Simulation summary

formula, space group, system, method, remark, mean phonon-defect scattering rate from the force-constant change alone (2 THz) [ns⁻¹], mean phonon-defect scattering rate from the force-constant change alone (3 THz) [ns⁻¹], mean phonon-defect scattering rate from the force-constant change alone (4 THz) [ns⁻¹], mean phonon-defect scattering rate from the force-constant change alone (6 THz) [ns⁻¹], mean phonon-defect scattering rate from the force-constant change alone (8 THz) [ns⁻¹], mean phonon-defect scattering rate from the force-constant change alone (12 THz) [ns⁻¹]
4H-SiC, P6_3mc, "boron dopant on a carbon site (BC), 4H polytype, quasi-cubic (k) C site, charge -1, no free-carrier scattering, 1e20 defects/cm³", r²SCAN + T-matrix and Boltzmann transport, this method missed its lab check on dopants that give free carriers; the defect's scattering is probably a little low; the change in the bonds probably reaches beyond the atoms calculated, 0.011, 0.053, 0.17, 1.1, 7.9, 18